PBEsol on HSE06 geometries predicts that an In dangling bond (backed by two P and one O) (charge +1; 0.6 Å into the InP from the interface; nearest its centre are In at 0.0 Å, O at 2.1 Å and O at 2.3 Å) in a stack of Al2O3 on In-terminated InP(001) (remark: atoms' shifts narrowly missed their lab check; one small model of the interface; the defect has rebonded away from its first site) has a defect-induced initial-state In 3d core-level shift for one atom 0.0 Å from the defect center of 0.89 eV, a defect-induced initial-state O 1s core-level shift for one atom 2.1 Å from the defect center of 0.46 eV, a defect-induced initial-state O 1s core-level shift for one atom 2.3 Å from the defect center of 0.65 eV, a defect-induced initial-state P 2p core-level shift for one atom 2.5 Å from the defect center of 0.43 eV, a defect-induced initial-state P 2p core-level shift for one atom 2.6 Å from the defect center of 0.65 eV and a defect-induced initial-state Al 2p core-level shift for one atom 2.9 Å from the defect center of 0.44 eV.